First-principles data

Task: estimate the r²SCAN with HSE06's shift result for amorphous Si68B20P12 oxide (remark: a learned potential made the glass).
Answer: calculated Tauc gap 8.03 eV and refractive index at 633 nm 1.466

Task: estimate the r²SCAN with HSE06's shift result for melt-quenched amorphous hafnium yttrium lanthanum oxynitride (Hf0.76Y0.18La0.06O1.276N0.403) (remark: a learned potential made the glass).
Answer: calculated Tauc gap 3.77 eV and refractive index at 633 nm 2.239

Task: estimate the r²SCAN+rVV10 result for melt-quenched amorphous Sn0.46Zn0.23Zr0.19In0.12O1.71 (remark: a learned potential made the glass).
Answer: density 6.224 g/cm³, Young's modulus 130 GPa, mean coordination of the cations 5.66, mean bond length 2.087 Å and formation energy -2.12 eV/atom

Q: What does r²SCAN+rVV10 give for melt-quenched amorphous aluminum zirconium oxynitride (Al0.91Zr0.09O0.756N0.526) (remark: a learned potential made the glass)?
A: The density is 3.417 g/cm³, the Young's modulus is 191 GPa, the mean coordination of the cations is 4.38, the mean bond length is 1.885 Å and the formation energy is -2.44 eV/atom.

Q: What does r²SCAN+rVV10 give for melt-quenched amorphous aluminum hafnium oxynitride (Al0.77Hf0.23O0.662N0.636) (remark: a learned potential made the glass)?
A: The density is 5.091 g/cm³, the Young's modulus is 180 GPa, the mean coordination of the cations is 4.60, the mean bond length is 1.938 Å and the formation energy is -2.33 eV/atom.

Task: estimate the r²SCAN with HSE06's shift result for amorphous Si87Ba13 oxynitride with 55% N (remark: a learned potential made the glass).
Answer: calculated Tauc gap 4.61 eV and refractive index at 633 nm 1.829

Q: What does r2SCAN give for melt-quenched amorphous zirconium hafnium oxide (Zr0.93Hf0.07O2) (remark: a learned potential made the glass)?
A: The static dielectric constant is 24.2.

Q: What does r²SCAN+rVV10 give for amorphous Si84Ba6B5La5 oxynitride with 22% N (remark: a learned potential made the glass)?
A: The density is 2.886 g/cm³, the Young's modulus is 80.9 GPa, the mean coordination of the cations is 4.25, the mean bond length is 1.839 Å and the formation energy is -2.53 eV/atom.

Q: What does r²SCAN+rVV10 give for melt-quenched amorphous Si0.71La0.19Sr0.1O1.81 (remark: a learned potential made the glass)?
A: The density is 3.429 g/cm³, the Young's modulus is 69.4 GPa, the mean coordination of the cations is 4.79, the mean bond length is 1.988 Å and the formation energy is -3.17 eV/atom.

Task: estimate the r2SCAN result for melt-quenched amorphous Si0.48Se0.29Te0.23 (remark: a learned potential made the glass).
Answer: static dielectric constant 8.56

Task: estimate the r2SCAN result for amorphous In38Ga35Sn27 oxide (remark: a learned potential made the glass).
Answer: static dielectric constant 14.2

Q: What does r²SCAN with HSE06's shift give for melt-quenched amorphous Ta0.38Hf0.32Zr0.3O2.19 (remark: a learned potential made the glass)?
A: The calculated Tauc gap is 4.80 eV and the refractive index at 633 nm is 2.151.

Q: What does r²SCAN+rVV10 give for melt-quenched amorphous hafnium scandium oxynitride (Hf0.82Sc0.18O1.296N0.409) (remark: a learned potential made the glass)?
A: The density is 8.857 g/cm³, the Young's modulus is 155 GPa, the mean coordination of the cations is 6.00, the mean bond length is 2.121 Å and the formation energy is -3.22 eV/atom.

Q: What does r2SCAN give for melt-quenched amorphous Ge0.43Te0.38Si0.19 (remark: a learned potential made the glass)?
A: The static dielectric constant is 20.0.

Q: What does r²SCAN+rVV10 give for melt-quenched amorphous Se0.59Sb0.28Ga0.13 (remark: a learned potential made the glass)?
A: The density is 5.049 g/cm³, the Young's modulus is 23.0 GPa, the mean coordination is 2.77, the mean bond length is 2.567 Å and the formation energy is -0.329 eV/atom.

Task: estimate the r²SCAN+rVV10 result for melt-quenched amorphous Ge0.5S0.39Si0.11 (remark: a learned potential made the glass).
Answer: density 3.574 g/cm³, Young's modulus 41.7 GPa, mean coordination 3.20, mean bond length 2.353 Å and formation energy -0.168 eV/atom

Q: What does r2SCAN give for melt-quenched amorphous Al0.55Sr0.21Si0.15La0.09O1.47 (remark: a learned potential made the glass)?
A: The formation energy is -3.219 eV/atom.

Q: What does r²SCAN with HSE06's shift give for melt-quenched amorphous Ge0.44Se0.37Sb0.19 (remark: a learned potential made the glass)?
A: The refractive index at 1550 nm is 4.132.

Task: estimate the r²SCAN with HSE06's shift result for melt-quenched amorphous La0.47Ti0.33Al0.2O1.67 (remark: a learned potential made the glass).
Answer: calculated Tauc gap 4.70 eV and refractive index at 633 nm 2.066

Q: What does r²SCAN+rVV10 give for melt-quenched amorphous La0.94Zr0.06O1.53 (remark: a learned potential made the glass)?
A: The density is 6.102 g/cm³, the Young's modulus is 78.1 GPa, the mean coordination of the cations is 6.22, the mean bond length is 2.427 Å and the formation energy is -3.66 eV/atom.

Task: estimate the r2SCAN result for melt-quenched amorphous silicon calcium oxynitride (Si0.68Ca0.32O0.547N0.755) (remark: a learned potential made the glass).
Answer: static dielectric constant 9.54

Task: estimate the r²SCAN+rVV10 result for melt-quenched amorphous zirconium hafnium silicon oxynitride (Zr0.81Hf0.14Si0.05O1.455N0.364) (remark: a learned potential made the glass).
Answer: density 6.048 g/cm³, Young's modulus 148 GPa, mean coordination of the cations 6.21, mean bond length 2.130 Å and formation energy -3.21 eV/atom

Task: estimate the a learned potential result for melt-quenched amorphous Si0.9Sr0.1O1.9.
Answer: density 2.423 g/cm³, number density 65.67 atoms/nm³ and mean coordination of the cations 4.235

Task: estimate the r2SCAN result for melt-quenched amorphous silicon yttrium magnesium tantalum oxynitride (Si0.44Y0.28Mg0.2Ta0.08O1.3N0.266) (remark: a learned potential made the glass).
Answer: formation energy -2.85 eV/atom